{"compound": "amorphous SiO2 slab bearing 4.1 OH per square nanometer of surface", "system": "band of the antisymmetric Si-O stretch of OH bonded to Si (mixed with the bend of OH bonded to Si; Si-O stretch of OH bonded to Si; one mode per cell), cell area 1.5 nm²", "method": "PBEsol", "remark": "such values missed their lab check in r2SCAN+rVV10; one small patch, and a learned potential made the glass", "harmonic wavenumber [cm-1]": 1049}